DFT results

We ran rev-vdW-DF2 on Nb substituting for one Ti atom 4.6 Å beneath the Si/Ti-terminated (131) surface of C54 TiSi2 (indices refer to a cell with a < b < c) and found that its height of Nb above the clean surface's top atoms is -4.58 Å, its displacement of Nb from the lattice site is 0.01 Å, its distance from Nb to the nearest Si is 2.57 Å, its distance from Nb to the nearest Ti is 3.20 Å, its Bader charge of Nb is 0.71 e and its largest displacement of a host atom is 0.06 Å.